Task: estimate the HSE06 ΔSCF on r2SCAN geometries result for the scandium-zirconium pair (Sc$_\text{Hf}$–Zr$_\text{Hf}$) in monoclinic hafnia [P2$_1$/c] (charge -1, atom: O with 1 Zr at 2.02 Å, 1 Sc at 2.07 Å and 1 Hf at 2.10 Å, 2.0 Å from the defect) (remark: such values missed their lab check).
Answer: ΔE$_B$(O 1s) relative to the same site in the perfect lattice -0.57 eV and O 1s core-level shift with respect to the site-averaged pristine bulk value -0.83 eV

Q: What does LAK on r2SCAN geometries give for silicon (space group Fd-3m) substitutionally doped with vanadium to 3.9×10²⁰ atoms/cm³ (0.781 atomic percent) (periodic neutral impurities, r2SCAN lattice of the undoped host, spin-orbit coupling neglected) (remark: not checked against measurements; its carriers are neither clearly free nor bound)?
A: The net magnetisation per impurity atom is 2.85 μ_B, the V local moment is 2.13 μ_B and the contribution of V's neighbours to the magnetic moment is -0.06 μ_B.

Q: What does DD-PBE0 on HSE06 geometries give for the oxygen-hydrogen pair (O$_\text{P}$–H$_\text{i}$) in zincblende gallium(III) phosphide [F$\bar{4}$3m] (charge +1, spin 1/2, about Cs symmetry, nucleus: P with 4 Ga at 2.34 to 2.36 Å, 2.34 Å from the atom with the most spin) (remark: this charge is never the stable one; the isotropic part lacks core polarization)?
A: The A$_{iso}$(³¹P) is 37.8 MHz and the ³¹P anisotropic hyperfine coupling constant b (A∥ = a + 2b) is 12.8 MHz.

Q: What does r2SCAN with half a core hole give for an O atom (neighbours Ga at 1.90 Å (which has 4 O), Ga at 1.97 Å (4 O), Zn at 2.09 Å (4 O), In at 2.36 Å (5 O)) in low-density a-InGaZnO$_4$ model with ρ = 5.53 g·cm⁻³ (defect-free quenched configuration #8, spectral broadening 1 eV, measured ZnO peak used as the energy calibration standard) (remark: not checked against measurements; a learned potential made the glass)?
A: The σ$_{peak}$ (O K-edge absorption, 1st of 2 peaks) is 1.51 Mb and the O K-edge XAS peak cross-section (peak 2 of 2) is 0.65 Mb.